First-principles data

## MgPbSnSe$_3$ (P3m1, no. 156), neutral selenium vacancy defect (next to 3 Pb and 3 Sn), supercell of 54 atoms
HSE06 results
theoretical largest energy gap near the Fermi level: 0.938 eV
theoretical energy separation between the highest filled and lowest empty states: 0.938 eV

## Zr3GeO8 (I-42m)
LDA results
theoretical largest energy gap near the Fermi level: 3.982 eV
theoretical energy separation between the highest filled and lowest empty states: 3.982 eV